With r2SCAN, we obtain for an O vacancy with 2 N in place of 2 O beside it near the interface of amorphous Al2O3 on amorphous SiO2 (1.2 Å into the amorphous Al2O3 from interface 1) (remark: one site in one model; the glass itself may hold the carrier; includes a wider rearrangement of the stack; an unsure charge correction; the same calculation in HSE06 missed its lab check) a thermodynamic transition level ε(-1/-2) relative to the valence band maximum of amorphous Al2O3 of 3.52 eV and a thermodynamic transition level ε(-2/-4) relative to the valence band maximum of amorphous Al2O3 of 4.07 eV.